Computed values

| crystal | space group | system | method | remark | CBM depth below vacuum [eV] |
|---|---|---|---|---|---|
| SbSeO | C2 | 2D sheet, 4 monolayers | DFT (PBEsol) | - | 3.77 |
| (0 1 0)-oriented FeSbSe surface | P21/c | 6.0 Å thick film | DFT (r2SCAN) | - | 4.64 |
| (1 1 0)-oriented CdSnBi2 surface | I-42d | 4.7 Å thick film | DFT (r2SCAN) | - | 4.09 |
| (0 0 1)-oriented orthorhombic calcium zirconium trioxide surface | Pnma | 8.3 Å thick film | DFT (r2SCAN) | - | 1.87 |
| Na2CdSTe | P3m1 | (11-20) surface, 11.4 Å film | DFT (PBEsol) | - | 3.07 |
| BaAgF5 | P-1 | (010) surface, 13.5 Å film | DFT (PBEsol) | - | 6.95 |
| (1 0 0)-oriented AlBN2 surface | P-4m2 | 12.6 Å thick film | vdW-DF3-opt2 | - | 3.53 |
| hexagonal perovskite cesium trichlorovanadate(II) | - | (11-20) facet, 14.4 Å thick film | r2SCAN+rVV10 | not the ground state | 2.38 |